First-principles data

Compound	Space group	System	Method	Remark	Result	measured
C₆H₆BrN	P2₁/m	-	r2SCAN+rVV10	-	calculated energy gap 3.96 eV	-
K4Ta3NbO12	Im-3m	-	LDA	doubtful: it includes the strain energy of another functional's geometry	enthalpy of formation -3.00 eV per atom	-
YGeTaO₆	P-31m	-	rSCAN	doubtful: it includes the strain energy of another functional's geometry	total energy with respect to the P-31c-ordered phase 17.82 meV per atom	-
Tl-2212 (Ba₂CaCu₂Tl₂O₈)	-	under 4 GPa	r2SCAN	-	lattice parameter along the a axis 3.804 Å; lattice constant c 29.50 Å; density ρ 7.613 g/cm^3; mean NN distance 2.096 Å; d_min(Ca–first shell) 2.445 Å; maximum first-shell bond length around calcium 2.445 Å	Ba2CaCu2Tl2O8 (2212, I4/mmm) at ambient pressure: density = 7.46 g/cm³ (theoretical density of ideal crystal); Ba2CaCu2Tl2O8 (tetragonal, I4/mmm) at ambient pressure: a = 3.855, c = 29.318 Å
Sr2In6Cd	P-3m1	-	MACE-MPA-0 (machine-learned potential)	-	VRH shear modulus G 12.11 GPa; polycrystalline Young's modulus (Hill) 32.23 GPa; second-order elastic constant C11 47.41 GPa; second-order elastic constant C12 22.69 GPa; second-order elastic constant C13 23.30 GPa; second-order elastic constant C33 52.40 GPa	-
PdAl₂	Fm-3m	-	vdW-DF3-opt1	-	bulk elastic modulus 116 GPa	-
LaSc₄Ga₅	P4/mmm	-	r2SCAN	-	calculated energy gap 0.00 eV	-
Cs4KCuO2Te	P4/mmm	on the lattice of Cs4KCuO2Se	DD-r2SCANH	-	calculated energy gap 3.03 eV	-